Calculated properties

Crystal & Symmetry & Functional & Result & measured \\
\hline
alpha-SrBr$_{2}$ & - & r²SCAN+rVV10 & volumetric mass density 4.33 g/cm³; E$_{compound}$ − E$_{competing}$ phases -830 meV atom⁻¹; cohesion energy 4.06 eV/atom & density 4.216 g/cm³ (tetragonal, 298 K), cohesive energy 271.8 kcal/mol (298 K) \\
InSBr & P21/m & r²SCAN+rVV10 & volume per atom 26.3 Å^3/atom & - \\
Zn$_{5}$MgN$_{4}$ & C2 & r2SCAN meta-GGA & computed band gap 0.49 eV & - \\
Si: silicon with 1 As added and 2 Si removed, structure dc12d5 & - & r2SCAN meta-GGA & energy change from the start -1.04 eV & - \\